Computed values

* β-Si3N4(10-10) with 4.5 NH2 and 4.5 NH per nm², Zn atom (bonded to 2 C, and to N of the surface) of intact adsorbed ZnEt2, coverage 0.76 per nm²: r2SCAN+rVV10 shortest Zn–C bond 1.98 angstrom, maximum Zn–C bond length 1.99 angstrom, Zn–N bond length to the surface 2.16 angstrom, Δz above the uppermost heavy atom of the adsorbate-free surface 0.7 angstrom